Calculated properties

With ωB97M-V//ωB97X-D3(BJ), we obtain for the gas-phase dissociative ionization e⁻ + Ir(MeCp)(cod) → Ir(cod) + MeCp⁺ + 2 e⁻ (cod: 1,5-cyclooctadiene) (remark: not checked against measurements; a ground state's spin is unsure) a thermochemical threshold energy at 0 K of 13.06 eV.
With ωB97M-V//ωB97X-D3(BJ), we obtain for the gas-phase dissociative electron attachment e⁻ + InCl(OEt) → In(OEt) + Cl⁻ (remark: not checked against measurements) a thermochemical threshold energy at 0 K of -1.54 eV.
Calculations on the gas-phase ion-pair formation e⁻ + Ta(O)H → TaO⁺ + H⁻ + e⁻ with r²SCAN-D4//ωB97X-D3(BJ) (remark: not checked against measurements; a ground state's spin is unsure) yield a thermochemical threshold energy at 0 K of 9.85 eV.
Calculations on electron-impact cracking of FeBr2 gas to FeBr⁺ + Br + 2e⁻ with ωB97M-V//ωB97X-D3(BJ) (remark: not checked against measurements) yield a thermochemical threshold energy at 0 K of 11.83 eV.
With ωB97M-V//ωB97X-D3(BJ), we obtain for the gas-phase dissociative ionization e⁻ + InH(OH) → In(OH) + H⁺ + 2 e⁻ (remark: not checked against measurements) a thermochemical threshold energy at 0 K of 14.35 eV.
Calculations on electron-impact dissociative attachment of TaFCl2 gas forming TaFCl and Cl⁻ with B2GP-PLYP-D3(BJ)//ωB97X-D3(BJ) (remark: not checked against measurements; a ground state's spin is unsure) yield a thermochemical threshold energy at 0 K of 1.40 eV.
With B2GP-PLYP-D3(BJ)//ωB97X-D3(BJ), we obtain for the gas-phase DEA channel InH(OH)2 + e⁻ → InH(OH) + OH⁻ (remark: not checked against measurements) a thermochemical threshold energy at 0 K of 1.99 eV.
With ωB97M-V//ωB97X-D3(BJ), we obtain for the gas-phase dissociative electron attachment e⁻ + IrCp(CO)(OH2) → Ir(CO)(OH2)⁻ + Cp (remark: not checked against measurements) a thermochemical threshold energy at 0 K of 2.23 eV.
With CCSD(T)//ωB97X-D3(BJ), we obtain for the gas-phase DEA process e⁻ + In(CF3) → In + CF3⁻ (remark: not checked against measurements) a thermochemical threshold energy at 0 K of 0.70 eV.
Calculations on electron-impact cracking of GaH(AsH3) gas to Ga(AsH3)⁺ + H + 2e⁻ with B2GP-PLYP-D3(BJ)//ωB97X-D3(BJ) (remark: not checked against measurements) yield a thermochemical threshold energy at 0 K of 8.07 eV.
Calculations on dissociative ionization of gaseous Rh(C2H4)(CO) by electron impact to give Rh(C2H4) + CO⁺ + 2 e⁻ with CCSD(T)//ωB97X-D3(BJ) (remark: not checked against measurements) yield a thermochemical threshold energy at 0 K of 15.70 eV.
Calculations on the gas-phase dissociative electron attachment e⁻ + Zn(dmae) → Zn + dmae⁻ (dmae: 2-dimethylaminoethoxo) with ωB97M-V//ωB97X-D3(BJ) (remark: not checked against measurements) yield a thermochemical threshold energy at 0 K of -0.12 eV.
Calculations on the gas-phase dissociative ionization e⁻ + GaMe2(NMe3) → GaMe(NMe3) + CH3⁺ + 2 e⁻ with B2GP-PLYP-D3(BJ)//ωB97X-D3(BJ) (remark: not checked against measurements) yield a thermochemical threshold energy at 0 K of 11.43 eV.
Calculations on dissociative electron capture by gaseous SiH3(OCH2CF3) to give SiH2(OCH2CF3)⁻ and atomic hydrogen with r²SCAN-D4//ωB97X-D3(BJ) (remark: not checked against measurements) yield a thermochemical threshold energy at 0 K of 2.11 eV.
Calculations on the gas-phase dissociative ionization e⁻ + Ta(NtBu)(NEtMe) → Ta(NtBu)⁺ + NEtMe + 2 e⁻ with B2GP-PLYP-D3(BJ)//ωB97X-D3(BJ) (remark: not checked against measurements; a ground state's spin is unsure) yield a thermochemical threshold energy at 0 K of 10.63 eV.
With CCSD(T)//ωB97X-D3(BJ), we obtain for the gas-phase dissociative electron attachment e⁻ + HfOF → HfO + F⁻ (remark: not checked against measurements) a thermochemical threshold energy at 0 K of 2.36 eV.